Calculated properties

According to r2SCAN meta-GGA, Mg4ZnCdS6 in C2/m (at 5 GPa) has a largest Zn–ligand distance in the first coordination shell of 2.542 Å and a volumetric strain of -5.273 %.

At the r2SCAN meta-GGA level, MgRhZn in Amm2 shows a largest Zn–ligand distance in the first coordination shell of 3.095 Å.

According to HSE06 hybrid DFT, ZnTeO4 in P2/c (P = 4 GPa) has a largest Zn–ligand distance in the first coordination shell of 2.153 Å and a volumetric strain of -2.758 %.

At the r2SCAN meta-GGA level, ordered Mg0.75Zn0.25O in Imm2 (P = 4 GPa) shows a largest Zn–ligand distance in the first coordination shell of 2.141 Å and a volumetric strain of -2.565 %.

According to r2SCAN meta-GGA, orthorhombic zinc germanium nitride in Pna21 (uniaxial strain ε = +1% along [100]) has a largest Zn–ligand distance in the first coordination shell of 2.050 Å and a ⟨ε⊥⟩ of -0.247 %.

At the r2SCAN+D3(BJ) level, ZnN6 in P21/c (+1.5% biaxial strain in the (100) plane) shows a largest Zn–ligand distance in the first coordination shell of 2.034 Å.

At the r2SCAN meta-GGA level, orthorhombic zinc silicon nitride in Pna21 shows a largest Zn–ligand distance in the first coordination shell of 2.053 Å.

At the r2SCAN meta-GGA level, Cu2ZnSnS2Te2 in Fmm2 (P = 8 GPa) shows a largest Zn–ligand distance in the first coordination shell of 2.549 Å and a volumetric strain of -9.737 %.

At the DFT (PBEsol) level, Cu4ZnAl in C2/m ((100) biaxial strain, ε = -0.75%) shows a largest Zn–ligand distance in the first coordination shell of 2.646 Å and an out-of-plane strain normal to (100) of 0.748 %.

At the HSE06 hybrid DFT level, HgZnCdSe3 in Cc (+2% uniaxial strain along [010]) shows a largest Zn–ligand distance in the first coordination shell of 2.495 Å and a ⟨ε⊥⟩ of -0.665 %.

At the HSE06 hybrid DFT level, HgZnS2 in Pna21 (-1% biaxial strain in the (001) plane) shows a largest Zn–ligand distance in the first coordination shell of 2.354 Å and an out-of-plane strain normal to (001) of 0.720 %.

At the r2SCAN meta-GGA level, Sr2Au2ZnSi5 in Amm2 (uniaxial strain ε = -0.5% along [100]) shows a largest Zn–ligand distance in the first coordination shell of 2.610 Å and a ⟨ε⊥⟩ of 0.149 %.

According to r2SCAN meta-GGA, Hf3Rh6Zn2Ga in Immm (P = 5 GPa) has a largest Zn–ligand distance in the first coordination shell of 2.685 Å and a volumetric strain of -2.319 %.

According to HSE06 hybrid DFT, PbCd2ZnSe4 in Pm (+2.4% biaxial strain in the (001) plane) has a largest Zn–ligand distance in the first coordination shell of 2.605 Å and an out-of-plane strain normal to (001) of -1.665 %.

According to r2SCAN meta-GGA, ordered RuCuZn1.5Cd0.5 in Fmmm has a largest Zn–ligand distance in the first coordination shell of 2.846 Å.

According to r2SCAN meta-GGA, Zn2AlBiO6 in R3 (-2% biaxial strain in the (11-20) plane) (remark: doubtful: the result may have an error that comes from the set-up or the analysis) has a largest Zn–ligand distance in the first coordination shell of 2.279 Å.

According to HSE06 hybrid DFT, MgZn2In2Se6 in P1 ((100) biaxial strain, ε = -2%) has a largest Zn–ligand distance in the first coordination shell of 2.553 Å and an out-of-plane strain normal to (100) of 1.669 %.

According to r2SCAN meta-GGA, SnZn4Se5 in Imm2 ((001) biaxial strain, ε = +0.5%) has a largest Zn–ligand distance in the first coordination shell of 2.601 Å and an out-of-plane strain normal to (001) of -0.729 %.

At the r2SCAN meta-GGA level, BeZn4SeTe4 in Imm2 ((100) biaxial strain, ε = +1%) shows a largest Zn–ligand distance in the first coordination shell of 2.647 Å and an out-of-plane strain normal to (100) of -0.626 %.

According to r2SCAN meta-GGA, Y2NiZnSi2 in Pmm2 (at 7.5 GPa) has a largest Zn–ligand distance in the first coordination shell of 2.335 Å and a volumetric strain of -6.554 %.